DFT results

Q: What does N12 give for Pb3Hg2S5 (C2/m)?
A: The electron effective mass m* is 0.21 mₑ.

Task: estimate the DFT-r2SCAN result for Pd8Pt4TaZr3 (I4/mmm, #139).
Answer: density ρ 13.61 g/cm^3, mean NN distance 2.778 Å, lattice parameter along the a axis 7.924 Å, lattice constant c 8.108 Å and average Ta-site bond length (12 nearest neighbors) 2.798 Å

Task: estimate the r²SCAN+rVV10 result for C10H14O4Pt (P-1) (-1.6% biaxial strain in the (001) plane).
Answer: strain energy 0.459 meV atom⁻¹ and ⟨σ∥⟩ (tension positive) -0.569 GPa

Task: estimate the LMBJ result for KIrS2 (R-3m).
Answer: calculated band-gap energy 2.04 eV

Task: estimate the HLE17 result for magnesium acetylide (P42/mnm, #136) (+3% biaxial strain in the (100) plane, other dimensions held) (remark: doubtful).
Answer: hole effective mass (harmonic mean over directions) 2.846 mₑ

Task: estimate the DFT-PBEsol result for La3Cu2Sn4 (C2/m) (+1% biaxial strain in the (100) plane).
Answer: calculated band-gap energy 0.00 eV

Q: What does MS1 give for Sc2BeSiN4 (I-42m, #121) (on the lattice of BeAl2SiN4)?
A: The hole effective mass (harmonic mean over directions) is 1.295 mₑ.

Q: What does PBEsol+D3(BJ) give for Hg4CdZnS2Se4 (Cm, #8) (remark: doubtful: it includes the strain energy of another functional's geometry)?
A: The formation energy from the elements is -0.32 eV atom⁻¹.

Task: estimate the DFT-PBEsol result for B8 barium monoxide (-0.8% biaxial strain in the (11-20) plane).
Answer: energy at which optical absorption first reaches 10 per micrometre 3.688 eV, reflectance R at λ = 589 nm 16.20 %, RI at 589 nm 2.347, imaginary refractive index (589 nm) 0.000, RI at 193 nm 2.430 and imaginary refractive index (193 nm) 1.249
Experiment gives unstrained BaO (Fm-3m) a refractive index of 1.98 (at 589 nm, made by fusion).

Q: What does rev-vdW-DF2 give for PtSnS2Se2 (Pm, #6) (on the lattice of TiPtS2Se2)?
A: The mean NN distance is 2.476 Å and the average Sn-site bond length (6 nearest neighbors) is 2.633 Å.

Q: What does r²SCAN+D3(BJ)+SOC give for Ag2Ba3Sb4 (C2/m, #12) (remark: doubtful: it includes the strain energy of another functional's geometry)?
A: The formation energy from the elements is -0.84 eV atom⁻¹.

Q: What does r²SCAN+D3(BJ) give for ReHf2S3Se3 (Cm, #8) (-0.5% biaxial strain in the (001) plane)?
A: The lattice parameter along the a axis is 12.81 Å, the lattice parameter b is 3.406 Å, the lattice constant c is 10.23 Å, the density ρ is 7.497 g/cm^3, the mean NN distance is 2.512 Å and the distance from sulfur to the closest atom in its first coordination shell is 2.419 Å.